Computed values

r2SCAN with half a core hole predicts that an O atom (of a hydroxyl; neighbours In at 2.18 Å (which has 6 O), In at 2.21 Å (6 O), In at 2.44 Å (6 O); H at 0.994 Å; 0.99 Å from the defect) at interstitial H (charge +1; as a hydroxyl; nearest metals Zn at 2.2 Å, In at 2.4 Å, In at 2.6 Å, Ga at 2.6 Å and In at 2.9 Å) in amorphous In-Ga-Zn oxide (In:Ga:Zn = 3:1:1) (remark: such values missed their lab check; a learned potential made the glass) has an O K-edge NEXAFS onset shift referenced to the same atom without the defect of 1.91 eV and a change in oxygen K-edge X-ray absorption centroid energy from that of the same atom without the defect of 1.62 eV. HSE06 ΔSCF on r2SCAN+rVV10 geometries gives a C atom (in C4F6; bonded to 2 F and 2 C; one of 2 alike) of reacted hexafluorobutadiene (rearranged) on bare anatase TiO2(101) (coverage 0.86 per nm²) (remark: its lab check passed, but had no case like this; other products may be lower) a BE(C 1s) relative to E_vac of the surface prior to adsorption (single-line experimental calibration) of 296.67 eV.